First-principles data

Be1 Ca1 O4 Zn2 (No. 121) by DD-r2SCANH with spin-orbit coupling -> DD-r²SCANH direct–fundamental gap difference Eg,dir − Eg 0.00 eV
Ba1 Pd2 Sb2 (No. 129) by r2SCAN -> D_calc 8.01 g/cc, energy relative to competing phases -32 meV per atom, cohesive energy per atom 3.92 eV per atom, Fermi-level density of states 0.52 per eV per atom
O8 Sn1 Zr3 (No. 215), (111) surface plane by r2SCAN+rVV10 -> surface formation energy 1.50 J/m2
O4 Ti2 V1 (No. 12), temperature: 300 by Boltzmann equation in r2SCAN+U -> mean fractional phonon linewidth ⟨Γ/ω⟩ at T = 300 K from r²SCAN+U 0.9 %, κC/(κP + κC) at T = 300 K (r2SCAN+U phonon BTE) 1.34 %